Crystal & Space group & Method & net spin moment [μ_B/atom] \\
\hline
GdZnAl & P6$_{3}$/mmc, No. 194 & DFT (r2SCAN) & 2.54 \\